| crystal | space group | case | functional | surface energy γ [J/m2] |
|---|---|---|---|---|
| ScNiSi (101) surface | Pnma | spin polarisation off | r2SCAN | 1.51 |
| Mo4Cr4Tc4Si23 (001) surface | P1 | spin polarisation off | r2SCAN | 2.05 |